DFT results

| Crystal | Case | Method | Remark | Result |
|---|---|---|---|---|
| non-crystalline SiO2 with 4.1 surface OH groups per square nanometer | reaction O-[C3H9Si]* + Ru(acac)2(CO)2 → O-Ru(acac)(CO)2* + [C3H9Si]acac (Ru(acac)2(CO)2 = bis(acetylacetonato)dicarbonylruthenium) at a full inhibitor layer of (dimethylamino)trimethylsilane (bound by SiMe3(NMe2) + H* → SiC3H9* + C2H7N; 2.8 per nm²), less one molecule per cell,, at a gas pressure of 10 Pa, in a 1.45 nm² simulation cell | transition-state theory on r2SCAN+rVV10 | not checked against measurements; a higher saddle may lie on the way; crowded by its periodic images; one patch of a glass that a learned potential made; the slab has a lower form; with estimated vibrations | common logarithm of the net per-site reaction rate in s⁻¹ at 150 °C, competition from other reactions ignored -32.2; common logarithm of the net per-site reaction rate in s⁻¹ at 250 °C, competition from other reactions ignored -26.8; common logarithm of the net per-site reaction rate in s⁻¹ at 350 °C, competition from other reactions ignored -23.1 |
| non-crystalline In-Ga oxide of metal composition In:Ga = 1:5 | In atom (bonded to 5 O; 3.82 Å from the defect) at an O vacancy (charge +2; the missing O was bonded to 3 Ga; nearest metals Ga at 1.7 Å, Ga at 2.1 Å, Ga at 2.2 Å, Ga at 2.4 Å and Ga at 3.2 Å) | DFT-r2SCAN | not checked against measurements; a learned potential made the glass; without the cell's charged background, about 0.2 eV higher per unit of positive charge; with the core hole its sign may differ | In 1s binding energy shift in the initial-state approximation, relative to the In mean in the pristine film 0.42 eV; initial-state In 1s core-level shift (CLS) from the same atom's binding energy in the pristine structure 0.10 eV |